DFT results

Calculations on an ordered In$_{0.5}$Ga$_{0.5}$As(11$\bar{2}$0) slab (P3m1) (4.1-Å-thick slab) with DFT (PBEsol) yield a surface energy of 0.44 J/m2.

Calculations on a sheet of CdGeBr6 (R3) (1 layer) with PBE+D3(BJ) yield an ionization energy of 6.94 eV.

With HSE06@PBE, we obtain for LiO4I (I41/a) a theoretical band gap of 3.63 eV.

With WC, we obtain for a freestanding sheet of GaInSSe (R3m) (1L) a theoretical smallest direct gap of 1.234 eV.

Calculations on Cu$_4$NaSO$_3$ (P3m1) with WC (remark: doubtful: it includes the strain energy of another functional's geometry) yield a formation energy of -0.43 eV/atom.

With GFN1-xTB (tight binding), we obtain for In$_3$As$_2$P (Cmc2$_1$) an elastic Debye temperature of 198.2 K.

With PBE0@PBE, we obtain for a (11-20) film of InGaN2 (about 8 Å thick (on the ordered crystal's own axes), with Sb for the outermost In) a theoretical band gap of 2.95 eV.

Calculations on an intermetallic PdNiBi$_2$(11$\bar{2}$0) slab (P$\bar{3}$m1) (6.3-Å-thick slab) with DFT (PBEsol) yield a surface energy of 0.95 J/m2.

With DFT (PBEsol), we obtain for neutral antisite Ga on the In sublattice in indium gallium phosphide In$_2$GaP$_3$ (I$\bar{4}$m2) (biaxially strained by -1% in the (001) plane (ordered-cell indices), supercell of 30 atoms) a theoretical widest gap near the Fermi level of 0.784 eV and a theoretical gap between filled and empty levels of 0.784 eV.

With SCAN, we obtain for a freestanding sheet of CdCl$_2$ (cadmium dichloride) (R$\bar{3}$m) (layer count 3) a mean electron effective mass of 0.39 m_e.

Calculations on the (010) surface of monoclinic ZrO2 (P21/c) (5.2 Å film) with DFT (PBE) yield an electron affinity of 1.72 eV. Measurements on ZrO2 (phase not stated) find an electron affinity of 2.5 eV.

Calculations on the (101) surface of LaFe2P2 (I4/mmm) (10.7 Å film) with PET-OMat-S (machine-learned potential) yield a surface energy of 1.57 J/m2.

Calculations on the (100) surface plane of cobalt zirconium silicide Co$_2$ZrSi$_2$ (I4/mmm) (3.7-Å-thick slab) with WC (remark: doubtful: it includes the strain energy of another functional's geometry) yield a surface energy of 2.78 J/m2.

With PBE+D3(BJ), we obtain for a neutral Mo self-interstitial in niobium tungsten molybdenum selenide NbW$_2$MoSe$_8$ (Pmm2) (24-atom host supercell) a density of states within about 0.4 eV of the Fermi level of 0.252 states/eV per atom.

Calculations on the (11-20) surface of LaYO3 (P3m1) (3.8 Å film) with HSE06@PBE yield an electron affinity of 1.28 eV.

Calculations on MnP-type PdGe (Pnma) with DFT (PBEsol) yield a formation energy of -0.52 eV/atom.